{"compound": "N_O at the 180° domain wall on (100) in polar orthorhombic ZrO2 (space group Pca2_1)", "system": "with the tetragonal pattern reversed and the polar layers in register, charge -1, defect at (0.25, 0.25, 0.25) of the non-polar parent's cell, 4-fold O site, one defect per 51 Å² of wall", "method": "LDA on r²SCAN+rVV10 geometries", "remark": "not checked against measurements; uncorrected for its images' field, which can attract the wall", "binding energy to the wall (positive if they attract) [eV]": -0.005, "size of its energy difference between the two domains [eV]": 0.002}